First-principles data

Ta2Sn3Se10 (space group P-1, triclinic) / DFT (LDA) / DOS near EF (about ±0.4 eV): 0.283 states/eV per atom
BaPt2CuGa4 (space group R-3m, rhombohedral), neutral platinum on the gallium site (10-fold site), periodic cell with 32 atoms / vdW-DF2 / DOS near EF (about ±0.4 eV): 0.402 states/eV per atom
WAl5 (space group P-1, triclinic) / r²SCAN+SOC / DOS near EF (about ±0.4 eV): 0.248 states/eV per atom
Si7C (space group Pm, monoclinic), substitutional arsenic impurity at the silicon site (site 2 of 7), sublattice concentration 1/28 / DFT-PBEsol / DOS near EF (about ±0.4 eV): 0.157 states/eV per atom
ZrNi8Zn3 (space group P3m1, trigonal) / hybrid DFT (HSE06) / DOS near EF (about ±0.4 eV): 0.550 states/eV per atom
Zr3CuAl3Si2 (space group P31m, trigonal), substitutional indium impurity at the aluminum site, sublattice concentration 1/9 / r²SCAN+SOC / DOS near EF (about ±0.4 eV): 0.367 states/eV per atom
LaPtCu4 (space group F-43m, cubic) / DFT (LDA) / DOS near EF (about ±0.4 eV): 0.460 states/eV per atom
CaPdAl6 (space group P4/mmm, tetragonal) / hybrid DFT (HSE06) / DOS near EF (about ±0.4 eV): 0.244 states/eV per atom
HfTa4VC4 (space group P2/m, monoclinic), neutral carbon vacancy (next to 2 Hf, 3 Ta and 1 V), periodic cell with 30 atoms / hybrid DFT (HSE06) / DOS near EF (about ±0.4 eV): 0.296 states/eV per atom
Co7NiCu4 (space group P3m1, trigonal), substitutional palladium impurity at the cobalt site (site 4 of 7), doped with 4.76% palladium / MGGAC / DOS near EF (about ±0.4 eV): 0.665 states/eV per atom / spin polarisation of the electronic states near the Fermi level: -53.64 % / cell spin magnetic moment: 36.73 Bohr magnetons / highest spin magnetic moment among all atomic sites: 1.925 Bohr magnetons
Pt3NiAl4 (space group P4/mmm, tetragonal) / r²SCAN+rVV10 / DOS near EF (about ±0.4 eV): 0.368 states/eV per atom
MgZr2Ti (space group P4/mmm, tetragonal), neutral hydrogen interstitial defect, periodic cell with 36 atoms / r²SCAN+D3(BJ) / DOS near EF (about ±0.4 eV): 0.804 states/eV per atom
NbMoW2 (space group Imm2, orthorhombic) / r²SCAN+SOC / DOS near EF (about ±0.4 eV): 0.417 states/eV per atom / mixing energy relative to NbMo3 and NbW3 in the Immm structure: 16.45 meV atom⁻¹
RhCo8S8 (space group I4/mmm, tetragonal), substitutional iron impurity at the cobalt site, sublattice concentration 1/16 / DFT (r2SCAN) / DOS near EF (about ±0.4 eV): 0.469 states/eV per atom
Hf5CrN6 (space group P2/m) / DFT (r2SCAN) / DOS near EF (about ±0.4 eV): 0.332 states/eV per atom / spin polarisation of the electronic states near the Fermi level: 4.27 % / highest spin magnetic moment among all atomic sites: 2.298 Bohr magnetons
Cr3Fe2Ir4 (space group Immm, orthorhombic) / vdW-DF (remark: not the ground state; doubtful) / DOS near EF (about ±0.4 eV): 1.062 states/eV per atom / spin polarisation of the electronic states near the Fermi level: -9.30 % / highest spin magnetic moment among all atomic sites: 2.484 Bohr magnetons